Calculated properties

crystal; symmetry; theory; theoretical minimum direct energy gap [eV]
InGaAl2N4; I-4; r²SCAN; 2.552